r²SCAN+rVV10 gives a gain peak (mostly the symmetric Sn-H stretch of SnH3 bonded to Si) in the infrared difference spectrum (after less before, reacting groups only, field normal to the surface, 20 cm-1 line width) of the step SnH4(g) → SnH3* + H* (at an adatom and the nearest rest atom (bare Si and bare Si)) on clean Si(111)-2×2 with adatoms (1.5 nm² cell) (remark: not checked against measurements; this method's intensities are noisy on Si and Ge, and weak ones by twofold or more; the product may have lower forms) an integrated absorption intensity A gained per cell, as for one IR line of equal height of 46 km/mol.
r²SCAN+rVV10 gives a gain peak (mostly the O-H stretch of weakly hydrogen-bonded OH bonded to two Al and Hf) in the infrared difference spectrum (after less before, reacting groups only, field normal to the surface, 20 cm-1 line width) of the step O-H* + O-HfCl3* → (O)2HfCl2* + HCl (earlier: HfCl4 binds at O-H and loses Cl as HCl) on hydroxylated α-Al2O3(0001), with 15.3 bridging OH per nm² (1.4 nm² cell) (remark: not checked against measurements; the product may have lower forms) an integrated absorption intensity A gained per cell, as for one IR line of equal height of 45 km/mol.
r²SCAN+rVV10 gives a gain peak (mostly the antisymmetric C-H stretch of CH3 bonded to Si; the lower in wavenumber of 2 such) in the infrared difference spectrum (after less before, reacting groups only, field normal to the surface, 20 cm-1 line width) of the step O-H* + SiMe3Cl → O-SiMe2Cl* + CH4 on (101) surface of α-cristobalite SiO2 with 4.9 Q³ silanols/nm² (1.6 nm² cell) (remark: not checked against measurements; the product may have lower forms) an integrated absorption intensity A gained per cell, as for one IR line of equal height of 2.1 km/mol.
r²SCAN+rVV10 gives a gain peak (mostly the N-H stretch of hydrogen-bonded NH2 bonded to Hf and Si) in the infrared difference spectrum (after less before, reacting groups only, field normal to the surface, 20 cm-1 line width) of the step N-H* + Hf(OMe)4 → N-Hf(OMe)3* + MeOH on β-Si3N4(0001) with 6.0 NH2/nm² and 6.0 NH/nm² (1.5 nm² cell) (remark: not checked against measurements; the product may have lower forms) an integrated absorption intensity A gained per cell, as for one IR line of equal height of 29 km/mol.
r²SCAN+rVV10 predicts that a gain peak (mostly the N-H stretch of NH bonded to C and Hf) in the infrared difference spectrum (after less before, reacting groups only, field normal to the surface, 20 cm-1 line width) of the step OH* + aniline → NHPh* + H2O on hydroxylated (-111) face of monoclinic-phase HfO2 with singly coordinated OH at 2.3 nm⁻² and bridging OH at 2.3 nm⁻² (1.3 nm² cell) (remark: not checked against measurements; the product may have lower forms) has an integrated absorption intensity A gained per cell, as for one IR line of equal height of 1.4 km/mol.
r²SCAN+rVV10 gives a gain peak (mostly the symmetric Si-H stretch of SiH3 bonded to Ge) in the infrared difference spectrum (after less before, reacting groups only, field normal to the surface, 20 cm-1 line width) of the step SiH4(g) → SiH3* + H* (at two bonded surface atoms (bare Ge and bare Ge)) on Ge(110) covered with hydrogen except at the reacting site (1.4 nm² cell) (remark: not checked against measurements; this method's intensities are noisy on Si and Ge, and weak ones by twofold or more; the product may have lower forms) an integrated absorption intensity A gained per cell, as for one IR line of equal height of 30 km/mol.